formula	symmetry	system	method	remark	result
molybdenum hemicarbide	Pbcn	vacancy-assisted Be migration, on Mo's site, paired with a vacancy of Mo, axes a < c < b	DFT (r2SCAN)	not checked against measurements	Eb(solute–vacancy), with Eb > 0 for attraction 0.32 eV
Ge vacancy near the interface of pseudomorphic Si on Si0.75Ge0.25(001)	-	2.1 Å into the Si0.75Ge0.25 from interface 1, at a site bonded to 4 Si, Fermi level at the VBM of Si0.75Ge0.25, against Ge	DFT (r2SCAN)	one site in one model; a nearby site is lower; a lower state of another sort isn't counted; not checked against measurements	defect formation energy in charge state 0 4.05 eV; defect formation energy in charge state -1 4.34 eV
a-In-Zn-O (cation ratio In:Zn = 2:1)	-	In atom (bonded to 5 O; to 4 O without the defect; 2.59 Å from the defect) at an O vacancy holding two H (charge +2; as one H on metal and a hydroxyl; the missing O was bonded to 2 In and 2 Zn; nearest metals Zn at 2.2 Å, In at 2.2 Å, Zn at 2.3 Å, In at 2.6 Å and In at 2.9 Å)	HSE06 on r2SCAN geometries	such values missed their lab check, which had only other elements; a learned potential made the glass; includes a lasting rearrangement of the glass	QCC C_Q for In-115 -301 MHz
reaction chd* → cyclo[CH2CHCHCHCHCH]* + H* on Ru(0001) precovered with 11.8 H per nm²	-	1.02 nm² cell, chd: 1,3-cyclohexadiene	harmonic transition-state theory on RPBE//rev-vdW-DF2	any barrier to entering the layer is left out; may be too fast, as any rise to the separated fragments isn't counted	common logarithm of the reaction probability per surface collision from the gas phase at 300 °C, layer blocking not included -8.8
metallic silver	Fm-3m	substitutional In-Mn pair (both on Ag sites), 108-site supercell, 2.97 Å apart, on lattice sites 2.90 Å apart, sharing 4 host neighbours	DFT (r2SCAN)	-	relaxation volume difference ΔΩ_rel (pair minus sum of isolated defects) 0.4 Å³; maximum host-atom displacement 0.03 Å; net Bader charge of indium 0.38 e; shortest indium-silver distance 2.91 Å; offset Δr(In) from the lattice site 0.02 Å; net Bader charge of manganese 0.78 e
H at an interstitial site in amorphous In-Sn-Zn oxide (In:Sn:Zn = 3:1:2 at. ratio)	-	145-atom sample no. 5	r2SCAN + transition-state theory	a learned potential made the glass; the activation energy is too high, to judge by measurements on In-Ga-Zn oxides	activation energy for defect diffusion (charge +1, 100–400 °C) 1.13 eV; log10 D0 (cm²/s), q = +1, 100–400 °C -3.0
alpha-quartz silicon(IV) oxide	-	S–S complex (S_O–S_O), charge +1, spin 1/2, about C2 symmetry, nucleus: Si with 3 O at 1.59 to 1.60 Å and 1 S at 2.15 Å, 2.15 Å from the atom with the most spin, mean of 2 alike	hybrid DFT (HSE06)	-	N↑ − N↓ in the atom's Voronoi cell 0.013 electrons; d-orbital spin population in the atom's PAW sphere 0.002 electrons
rhenium	P63/mmc	vacancy-assisted Ga migration, on Re's site, paired with a vacancy of Re	DFT (r2SCAN)	this method missed its lab check on differences between solutes	activation energy of diffusion with equilibrium vacancies 4.79 eV; activation energy of diffusion at a fixed vacancy concentration 1.53 eV
a shorted capacitor of polar (Pca21) Hf0.5Zr0.5O2 (001) between Mo(110) electrodes	-	8 cation planes thick, ordered alloy, bcc Mo strained to fit the film, abrupt single-domain model, polarization counted from cubic fluorite, with W in place of the metal of the electrode's first plane at its top interface, polarized toward the top interface	LDA on r2SCAN+rVV10 geometries	the same calculation in HSE06 missed its lab check	electron barrier height for polarization directed away from the interface 1.27 eV; electron injection barrier at the electrode to which the polarization points 1.67 eV; EF − EV at the interface that the polarisation points away from 2.73 eV; hole barrier height for polarization directed toward the interface 2.32 eV
gallium(III) antimonide	-	Sc-for-Ga substitution (Sc_Ga), charge 0, atom: Ga with 4 Sb at 2.64 to 2.66 Å, 4.4 Å from the defect	DFT (r2SCAN)	-	Ga Bader charge q (ground state) 0.32 e; change in Ga Bader charge relative to the perfect crystal 0.01 e
amorphous In-Ga-Zn-O (In:Ga:Zn = 1:3:2)	-	O atom (bonded to 2 Ga and 1 Zn; 3.09 Å from the defect) at an O vacancy with one H 3.9 Å away (charge -1; as H on metal; the missing O was bonded to 1 Ga and 3 Zn; the metals nearest to the vacant site are Ga at 1.6 Å, Zn at 1.6 Å, Ga at 2.0 Å, Ga at 3.2 Å and Ga at 3.3 Å)	HSE06 on r2SCAN geometries	such values missed their lab check; a learned potential made the glass; it may ionize in a larger cell; metals trap two of the electrons, and in HSE06 such forms are almost never as stable as charge +1	¹⁷O quadrupolar coupling constant C_Q 4.21 MHz
a-In-Ga-O (cation ratio In:Ga = 2:1)	-	In atom (neighbours O at 2.05, 2.11, 2.18, 2.20, 2.26 and 2.58 Å; nearest metal Ga at 3.11 Å; 2.55 Å from the defect) at interstitial H (charge +1; as a hydroxyl; nearest metals In at 2.5 Å, In at 2.6 Å, Ga at 2.6 Å, In at 3.0 Å and In at 3.3 Å)	LAK on r2SCAN geometries	such values missed their lab check, which had only other elements; a learned potential made the glass	QCC C_Q for In-115 125 MHz; electric-field-gradient (EFG) asymmetry η 0.57
gaseous SnH3(NHMe)	-	name: trihydrido(methylamido)tin	binary-encounter-Bethe (BEB) theory on G0W0 levels//ωB97X-D3(BJ)	not checked against measurements	E(σ_max) for electron-impact ionization 66 eV
amorphous In-Ga-Zn-O (In:Ga:Zn = 4:1:1)	-	hydroxyl's O at interstitial H (charge +1)	LAK with a full core hole on r2SCAN geometries	such values missed their lab check; a learned potential made the glass; some sites aren't minima in HSE06; some sites include a lasting rearrangement of the glass	O K-edge XAS onset energy averaged over 30 sites (at a cross section of 0.25 Mb, broadened by 1 eV, aligned to the experimental ZnO peak) 533.31 eV; minimum O K-edge absorption onset over 30 sites (cross-section threshold 0.25 Mb, 1 eV broadening, calibrated to the measured ZnO peak) 532.49 eV; upper end of the range of oxygen K-edge onsets across 30 sites (defined at 0.25 Mb, 1 eV spectral broadening, energy axis calibrated with the measured ZnO peak) 533.97 eV; 1σ width of the distribution of O K-edge absorption onset energies over 30 sites 0.33 eV; onset energy E_onset of the O K absorption edge at 0.25 Mb (average of the 4 sites with a first coordination shell of 2 In, 1 eV broadening, calibrated against the measured ZnO peak) 533.08 eV; onset energy of oxygen K-shell absorption (0.25 Mb crossing, 1 eV spectral broadening, calibrated with the measured ZnO peak, average of the 4 atoms with bonds to 2 In and 1 Ga) 533.50 eV
MgZn7Se8	F-43m	C on Mg's site, an ordered alloy, with the pure elements as reservoirs	hybrid DFT (HSE06)	not checked against measurements	E_form (EF at midgap) 7.57 eV; most stable charge state with the Fermi level at midgap 1 e; defect formation energy at the valence band maximum (q = +2) 5.34 eV; defect formation energy at the valence band maximum (q = +1) 6.32 eV; defect formation energy at the valence band maximum (q = 0) 7.99 eV
periodic stack of TiO2 and HfO2 (100) layers sharing one rutile lattice	-	7 and 1 cation planes in turn, stress-free, space group P2/m, the ideal rutile cell's axes	DFT (LDA)	not checked against measurements; the rutile cell can't hold a distortion that may lower it	cell parameter a 4.581 Å; lattice parameter b 4.575 Å; length of lattice vector c 2.959 Å; unit-cell volume per formula unit (V/Z) 31.01 Å³